DFT results

At the mBJ level, N substituting for O (3-fold site) in monoclinic HfO2 [P21/c] (12.5% N) shows a net μ_spin per cell of 1 μ_B and a maximum spin magnetic moment on a single atom of 0.562 μ_B. At the MACE-MPA-0+D3(BJ) (machine-learned potential) level, Sb2Ge3O9 [P63/m] shows a formation energy from the elements of -1.74 eV per atom. According to DFT (LDA), ZrHfSr2S4O2 [C2/m] (remark: doubtful) has a hole conductivity effective mass (directional harmonic mean) of 0.652 m_e. At the DFT-PBE level, TaTiRu2 [P4/mmm] shows a near-Fermi-level density of states (DOS, window half-width ≈ 0.2 eV) of 0.823 states/eV per atom and a mean Fermi velocity ⟨v_F⟩ of 3.315 10⁵ m/s. According to PET-MAD-S 1.6 (machine-learned potential), the (11-20) surface plane of δ′-NbN (film thickness 10.4 Å) has a surface energy per unit area of 2.63 J m⁻². At the DFT (LDA) level, luzonite-type InGa3P4 [P-43m] (remark: doubtful: it includes the strain energy of another functional's geometry) shows a ΔH_mix relative to InP (F-43m) and GaP (F-43m) of 21.87 meV per atom. According to rev-vdW-DF2, WNbTe4 [P-6m2] (remark: doubtful) has a near-Fermi-level density of states (DOS, window half-width ≈ 0.4 eV) of 0.468 states/eV per atom. At the rev-vdW-DF2 level, an As_Se center in In2TeSe [R3m] (1/7 substitution) shows a calculated widest gap in the density of states around E_F of 0.243 eV and a calculated electronic gap between occupied and empty levels of 0.000 eV. According to DFT-PBE, the (110) surface plane of Eu2STe [P4/mmm] (film thickness 6.2 Å) has an avg. NN distance r_NN of 2.956 Å, a geometric slab thickness excluding atomic radii of 3.953 Å and a min. internuclear distance of 2.771 Å. According to r2SCAN+rVV10, the (111) surface of antifluorite Rb2Se [Fm-3m] (13.8 Å film) has an E_vac − E_VBM of 3.20 eV. According to DFT-PBE, an O_N center in Ti2CN [R-3m] (25% O-doped) has a near-Fermi-level density of states (DOS, window half-width ≈ 0.4 eV) of 0.346 states/eV per atom. According to MACE-MPA-0 (machine-learned potential), the (11-20) surface plane of NbTaNa2O6 [R-3] (film thickness 11.1 Å) has a surface energy per unit area of 0.87 J m⁻². At the RPBE level, Cd4RbK3Cl12 [Im-3m] (remark: doubtful: it includes the strain energy of another functional's geometry) shows a ΔH_mix relative to RbCdCl3 (Pm-3m) and KCdCl3 (Pm-3m) of -0.030 meV per atom. At the DFT (r2SCAN) level, the (10-10) surface of Nb2AlC MAX phase [P63/mmc] (13.4 Å film) shows a surface energy per unit area of 2.98 J m⁻². At the MACE-MPA-0 (machine-learned potential) level, Li2SbNbO6 [Amm2] shows a volume per atom of 14.9 A^3/atom. According to DFT-PBEsol, the (010) surface plane of TiHfSi2 [P21/m] (film thickness 7.4 Å) has a near-Fermi-level density of states (DOS, window half-width ≈ 0.2 eV) of 0.600 states/eV per atom.